Simulation summary

monoclinic Li5TcO6 [C2/m, #12] | r²SCAN | Li phonon band center: 361 cm^-1 | Tc phonon band center: 269 cm^-1 | O phonon band center: 440 cm^-1
tetragonal SrAc2H4S2 [I4/mmm, #139] | r²SCAN | Sr phonon band center: 114 cm^-1 | Ac phonon band center: 92 cm^-1 | H phonon band center: 804 cm^-1 | S phonon band center: 212 cm^-1
monoclinic WP3O9 [Cc, #9] | r2SCAN+U | W phonon band center: 159 cm^-1 | P phonon band center: 651 cm^-1 | O phonon band center: 533 cm^-1
monoclinic GaAl2Te3 [C2/m, #12] | r2SCAN+rVV10 | Ga phonon band center: 155 cm^-1 | Al phonon band center: 274 cm^-1 | Te phonon band center: 102 cm^-1
cubic LiEu2(CN2)I3 [Fd-3m, #227] | r²SCAN | Li phonon band center: 220 cm^-1 | Eu phonon band center: 79 cm^-1 | C phonon band center: 843 cm^-1 | N phonon band center: 549 cm^-1 | I phonon band center: 72 cm^-1
tetragonal Zn2GeTe4 [I-42m, #121] | r2SCAN+rVV10 | Zn phonon band center: 139 cm^-1 | Ge phonon band center: 180 cm^-1 | Te phonon band center: 107 cm^-1
orthorhombic K2Zn2Be2Si3O11 [Imma, #74] | r²SCAN | K phonon band center: 128 cm^-1 | Zn phonon band center: 186 cm^-1 | Be phonon band center: 657 cm^-1 | Si phonon band center: 601 cm^-1 | O phonon band center: 502 cm^-1
hexagonal Pb2(BO3)F [P6_3/m, #176] | r²SCAN | Pb phonon band center: 85 cm^-1 | B phonon band center: 875 cm^-1 | O phonon band center: 454 cm^-1 | F phonon band center: 168 cm^-1
orthorhombic CaTiN2 [Pmmn, #59] | r²SCAN | Ca phonon band center: 184 cm^-1 | Ti phonon band center: 353 cm^-1 | N phonon band center: 471 cm^-1
trigonal HgSbP [P3m1, #156] | r2SCAN+rVV10 | Hg phonon band center: 53 cm^-1 | Sb phonon band center: 103 cm^-1 | P phonon band center: 211 cm^-1
Zn3MnSe4 [P-43m] | r²SCAN | Zn phonon band center: 142 cm^-1 | Mn phonon band center: 168 cm^-1 | Se phonon band center: 155 cm^-1
monoclinic Sr2CaRhO6 [P2_1/c, #14] | r²SCAN | Sr phonon band center: 122 cm^-1 | Ca phonon band center: 257 cm^-1 | Rh phonon band center: 267 cm^-1 | O phonon band center: 382 cm^-1
hexagonal Mg3(BO3)F3 [P6_3/m, #176] | r²SCAN | Mg phonon band center: 346 cm^-1 | B phonon band center: 912 cm^-1 | O phonon band center: 522 cm^-1 | F phonon band center: 323 cm^-1
monoclinic ordered Mg0.75Zn0.25O [Cm, #8] | r²SCAN | Mg phonon band center: 361 cm^-1 | Zn phonon band center: 185 cm^-1 | O phonon band center: 451 cm^-1
trigonal CoIrAsO6 [P-31c, #163] | r2SCAN+U | Co phonon band center: 181 cm^-1 | Ir phonon band center: 198 cm^-1 | As phonon band center: 269 cm^-1 | O phonon band center: 482 cm^-1
monoclinic ordered Sn0.5Ge0.5Te [Pm, #6] | r2SCAN+rVV10 | Sn phonon band center: 85 cm^-1 | Ge phonon band center: 106 cm^-1 | Te phonon band center: 89 cm^-1